| Formula | Space group | Case | Method | Remark | Result |
|---|---|---|---|---|---|
| gaseous Mo(CF3)F5 | - | name: pentafluoro(trifluoromethyl)molybdenum | ωB97M-V//ωB97X-D3(BJ) | not checked against measurements | vertical ionization energy 12.12 eV; adiabatic ionization energy (the cation is rearranged) 8.15 eV; vertical electron affinity 3.60 eV; adiabatic electron affinity 4.43 eV; anion vertical detachment energy 5.23 eV |
| isolated neutral Li–Ge diatomic system | - | lowest electronic state found, classical scattering by the repulsive part of the potential, Li striking Ge at rest, by laboratory energy | scalar-relativistic r2SCAN | not checked against measurements | nuclear stopping cross section (at 110 eV) 29.1 eV Å²; nuclear stopping cross section (at 329 eV) 44.5 eV Å²; nuclear stopping cross section (at 1096 eV) 58.4 eV Å²; nuclear stopping cross section (at 3287 eV) 66.6 eV Å² |
| magnesium oxide | - | point defect Zn_{i} | r2SCAN with HSE06 band edges | a further charge may be stable; a lower state may be missing | highest stable charge 2 e; lowest stable charge 0.00 e |
| amorphous HfO2 surface bearing 6.7 OH groups per nm² | - | reaction [CH3O3S]* + HfCp(NMe2)3 → NMe2* + [CH3O3S]Hf(C5H5)(NMe2)2* (HfCp(NMe2)3 = (cyclopentadienyl)tris(dimethylamido)hafnium) at a full inhibitor layer of methanesulfonic acid (bound by MeSO3H + OH* → CH3SO3* + H2O; 4.2 per nm²), 1.19 nm² cell | ωB97M-V//r2SCAN+rVV10 | not checked against measurements; from a constrained structure, not a true saddle; one patch of a glass that a learned potential made | transition-state energy (relative to the separated reactants) 1.09 eV; activation barrier (from the adsorbed state) 1.98 eV |
| amorphous indium gallium zinc oxide with an atomic ratio of In:Ga:Zn = 10:1:1 | - | O atom (bonded to 4 In; 3.37 Å from the defect) at an O vacancy (charge 0; the missing O was bonded to 2 In and 1 Zn; nearest metals In at 1.7 Å, In at 1.9 Å, Zn at 2.1 Å, In at 3.4 Å and In at 3.5 Å) | LAK on r2SCAN geometries | such values missed their lab check; a learned potential made the glass; it may ionize in a larger cell | quadrupole coupling C_Q of ¹⁷O 1.95 MHz |
| amorphous In-Zn-O with In:Zn = 1:3 | - | O atom (neighbours Zn at 1.90 Å (which has 4 O), Zn at 1.95 Å (3 O), Zn at 2.03 Å (5 O), Zn at 2.06 Å (5 O); 3.19 Å from the defect) at an O vacancy holding one H (charge -1; as H on metal; the missing O was bonded to 1 In and 3 Zn; nearest metals Zn at 1.9 Å, Zn at 2.0 Å, Zn at 2.1 Å, In at 2.1 Å and Zn at 3.0 Å) | LAK on r2SCAN geometries | such values missed their lab check; a learned potential made the glass; it may ionize in a larger cell; metals trap two of the electrons, and in HSE06 such forms are almost never as stable as charge +1 | quadrupole coupling C_Q of ¹⁷O -2.03 MHz; field-gradient asymmetry η 0.24 |
| O3 adsorbed on bare anatase TiO2(101) | - | coverage 0.86 per nm², intact | r2SCAN+rVV10 | - | shortest bond from adsorbate O to surface Ti 2.33 Å; largest change in O-O bond length on adsorption 0.036 Å |
| rutile tin dioxide | No. 136 | V_{Sn}–H_{i} center, charge -3, C1 but nearly Cs symmetry, local vibrational mode: the highest of 3 found about its light atoms, mainly a stretch of O-H | PBEsol at r2SCAN's lattice | further local modes may be missing | harmonic wavenumber 3349 cm-1 |
| electron-induced heterolytic cleavage GeHBr2 → GeBr2⁺ + H⁻ in the gas phase | - | - | ωB97M-V//ωB97X-D3(BJ) | not checked against measurements | thermochemical threshold energy at 0 K 10.19 eV |
| amorphous InGaZnO4 | - | O atom (bonded to 2 In, 1 Ga and 1 Zn at 1.85 to 2.30 Å), defect-free, quenched sample 3 | LAK on r2SCAN geometries | such values missed their lab check; a learned potential made the glass | quadrupole coupling C_Q of ¹⁷O -2.01 MHz |
| amorphous indium gallium zinc oxide with an atomic ratio of In:Ga:Zn = 1:3:6 | - | O atom (bonded to 4 Zn; 3.07 Å from the defect) at an O vacancy holding one H (charge -1; as H on metal; the missing O was bonded to 1 Ga and 3 Zn; nearest metals Zn at 1.4 Å, Zn at 1.4 Å, Zn at 1.6 Å, Zn at 3.4 Å and Zn at 3.4 Å) | r2SCAN | not checked against measurements; a learned potential made the glass; metals trap two of the electrons, and in HSE06 such forms are almost never as stable as charge +1; without the cell's charged background, about 0.2 eV higher per unit of positive charge; with the core hole its sign may differ | initial-state O 1s binding-energy shift (relative to its element's mean in the defect-free film) -0.17 eV; initial-state O 1s binding-energy shift (relative to the same atom without the defect) 0.09 eV |
| clean Mo(110) | - | C atom (in CH3; bonded to 3 H, and to 3 Mo of the surface) of reacted AlMe2(OiPr) (split into C4H10AlO (on Mo) and CH3 (on Mo)), coverage 0.89 per nm² | r2SCAN+rVV10 | other products may be lower | shortest bond length C-H 1.11 Å; longest bond length C-H 1.12 Å; shortest bond length C-Mo (to the surface) 2.29 Å; longest bond length C-Mo (to the surface) 2.44 Å; height above the adsorbate-free surface's top heavy atom 1.8 Å |
| silicon | - | Sn_{Si}–Si_{i} center, net spin 1 μB at charge +1 and 0 μB at charge 0, in a metastable form at charge +1 | HSE06 | one charge is never the lowest (negative U); it has rearranged away from the named sites; the pair isn't bound at some charges; such energies were too low in their lab check | vertical emission energy if radiative (electron capture at charge +1) 0.22 eV; vertical photoionization energy (electron release from charge 0) 1.00 eV; vertical emission energy if radiative (hole capture at charge 0) 0.14 eV; vertical photoionization energy (hole release from charge +1) 0.92 eV |
| the gas-phase reaction TiCpMe3 → TiCpMe2 + Me | - | - | a collision-limit estimate on CCSD(T)//PBE0-D3(BJ) | not checked against measurements | log10 of an upper bound on the high-pressure rate constant in s⁻¹ (200 °C) -8.4; log10 of an upper bound on the high-pressure rate constant in s⁻¹ (300 °C) -3.8; log10 of an upper bound on the high-pressure rate constant in s⁻¹ (400 °C) -0.7 |
| SrF2 (111) | - | reaction Sr* + 2 F* + H(Me2amd)(g) → Sr vacancy + SrF(Me2amd)(g) + HF(g) (Me2amd = N,N'-dimethylacetamidinate) at a top Sr atom (originally bonded to 7 F), 1.29 nm² cell | HSE06-D3(BJ)//r2SCAN+rVV10 | r2SCAN+rVV10 missed its lab check on which materials etch | overall reaction energy per atom removed 6.98 eV |
| gas-phase ion-pair formation e⁻ + EtOH → CH2OH⁺ + CH3⁻ + e⁻ | - | parent molecule: ethanol | CCSD(T)//ωB97X-D3(BJ) | not checked against measurements | thermochemical threshold energy at 0 K 11.12 eV |
| zinc-blende GeSi | F-43m | In on Ge's site, ordered model, charge -1, no free-carrier scattering, 1e20 defects/cm³ | r2SCAN + T-matrix and Boltzmann transport | this method missed its lab check on dopants that give free carriers; the real, disordered material conducts heat much less well | reduction of the lattice thermal conductivity at 300 K 52 %; added thermal resistivity at 300 K 8.6 m K/kW |
| gas-phase reaction GaMe2(OtBu) → GaMe2(OH) + Me2C=CH2 | - | - | transition-state theory on CCSD(T)//PBE0-D3(BJ) | not checked against measurements | log10 of the high-pressure rate constant in s⁻¹ (200 °C) -14.5; log10 of the high-pressure rate constant in s⁻¹ (300 °C) -9.6; log10 of the high-pressure rate constant in s⁻¹ (400 °C) -6.1 |
| Si–Si backbond cleavage by aqueous HF2⁻ at SiF-Si in the H-terminated Si9 dimer cluster model of Si(100) | - | 3 further explicit waters, etchant at 1 mol/L, associative path | ωB97M-V/SMD//B3LYP-D4 | this method missed its lab check; rough, as its top isn't a saddle; B3LYP-D4 and ωB97M-V disagree, so the saddle may be misplaced | Gibbs energy barrier at 25 °C (largest rise from the reactants or any minimum reached first) 65.3 kJ/mol; log10 of the Eyring rate per bond in s⁻¹ (25 °C, 1 mol/L of etchant) 1.3; log10 of the second-order Eyring rate constant per bond in L mol⁻¹ s⁻¹ (25 °C, dilute limit) 1.3 |
| electron-induced heterolytic cleavage IrOCl → IrCl⁺ + O⁻ in the gas phase | - | - | PBE0-D3(BJ)//ωB97X-D3(BJ) | not checked against measurements | thermochemical threshold energy at 0 K 12.67 eV |
| clean W(110) | - | surface W atom (bonded to 10 W, and to N, C and Si of the adsorbate; 0.1 Å above the adsorbate-free surface's top heavy atom) beside reacted SiH(NMe2)3 (split into C6H18N3Si (on W) and H (on W)), coverage 0.88 per nm² | r2SCAN ΔSCF on r2SCAN+rVV10 geometries | its lab check passed, but had no case like this; other products may be lower | core-level W 4f7/2 binding energy (from the Fermi level, calibrated to one measured line) 31.44 eV; core-level W 4f7/2 binding-energy shift (relative to the substrate's own line) 0.05 eV; initial-state part of the W 4f7/2 shift (relative to the substrate's own line) 0.11 eV; final-state (screening) part of the W 4f7/2 shift (relative to the substrate's own line) -0.06 eV |
| the gas-phase dissociative electron attachment e⁻ + AsF2Br → AsFBr + F⁻ | - | - | B2GP-PLYP-D3(BJ)//ωB97X-D3(BJ) | not checked against measurements | thermochemical threshold energy at 0 K 1.29 eV |
| the aqueous cleavage of the Si-N bond of Si(NH2)2(OH)-NHSiH3 (a cluster model of silicon nitride) by water (helped by H3PO4) | - | 3 further explicit waters, etchant at 1 mol/L, associative path | ωB97M-V/SMD//B3LYP-D4 | this method missed its lab check; the vibrations don't confirm a saddle | electronic energy of the first transition state relative to the separated reactants (Si-O forms) -63.6 kJ/mol |
| beta-silicon nitride | - | point defect N_{Si}, charge +2, spin 1/2, about Cs symmetry, nucleus: Si with 4 N at 1.72 to 1.73 Å, 1.72 Å from the atom with the most spin, the higher in isotropic coupling's size of 2 such | r2SCAN on HSE06 geometries | - | net spin on the atom (in its Voronoi cell) 0.004 electrons |
| isolated neutral Sr–Cs diatomic system | - | lowest electronic state found, head-on collision, by centre-of-mass energy | scalar-relativistic CCSD(T) | not checked against measurements | distance of closest approach (at 1000 eV) 0.707 Å; distance of closest approach (at 3000 eV) 0.4986 Å |
| Ni at the (11-22)[1-100] symmetric tilt grain boundary in hcp Ru | - | substituting on the most open Ru site, one solute atom per 0.95 nm² | r2SCAN | this method missed its lab check | segregation energy from a substitutional site in bulk Ru (negative if bound) -0.08 eV |
| a free-standing (101) film of 5 cation layers cut from tetragonal (P42/nmc) ZrO2 | - | indexed on a 3.6 × 3.6 × 5.2 Å cell, with 1 H2O taken up on each face per 45 Å² cell | r2SCAN on r2SCAN+rVV10 geometries | not checked against measurements | energy relative to the bulk monoclinic (P21/c) phase and free H2O at 0 K 269.8 meV per cation; energy of the crystal that it was cut from relative to the bulk monoclinic (P21/c) phase 79.8 meV per cation |
| Cl substituting for Si at the coincidence interface of C54 TiSi2(001) with two sheets of graphene | - | substituting for Si 1.7 Å from the interface plane, one solute atom per 0.59 nm², matched at 1:4 surface cells, rotated by 0.1°, graphene strained by -2.8% and -3.4%, with a the shortest axis and c the longest | r2SCAN+rVV10 | not checked against measurements; an idealized interface, with no sites tried inside the graphene | segregation energy from a substitutional site in bulk TiSi2 (negative if bound) -2.17 eV |
| layered hexagonal (held flat) ZnO with Mg on 66.7% of the cation sites | - | clamped to the wurtzite phase's (0001) plane at +2% biaxial strain, one quasi-random Mg32Zn16O48 cell | HSE06 on r2SCAN+rVV10 geometries | not checked against measurements | energy relative to the wurtzite film 62.5 meV per formula unit |
| gas-phase dissociation GeCl3(NHMe)⁺ → GeCl2(NHMe)⁺ + Cl | - | - | ωB97M-V//ωB97X-D3(BJ) | not checked against measurements | dissociation energy at 0 K 2.27 eV |
| Sn2Al2Ba3 | No. 71 | r2SCAN structure, axes a < b < c | r2SCAN + Boltzmann transport with a constant mean free path | not checked against measurements | transverse orbital magnetoresistance Δρ/ρ (averaged over three axes, with field times mean free path at 100 T nm) 0.94 %; transverse orbital magnetoresistance Δρ/ρ (averaged over three axes, with field times mean free path at 1000 T nm) 44 %; longitudinal orbital magnetoresistance Δρ/ρ (averaged over three axes, with field times mean free path at 100 T nm) 0.23 %; longitudinal orbital magnetoresistance Δρ/ρ (averaged over three axes, with field times mean free path at 1000 T nm) 6.5 % |
| reaction Sc(N(CH3)2)2* → Sc(CH3NCH2)(N(CH3)2)* + H* on Al/Sc-terminated Al3Sc(111) | - | - | harmonic transition-state theory on rev-vdW-DF2 | this method missed its lab check on barriers | log10 of the forward rate constant in s⁻¹ (200 °C) 5.8; log10 of the forward rate constant in s⁻¹ (300 °C) 7.1; log10 of the forward rate constant in s⁻¹ (400 °C) 8.0; log10 of the backward rate constant in s⁻¹ (300 °C, per site at unit coverages) 5.8 |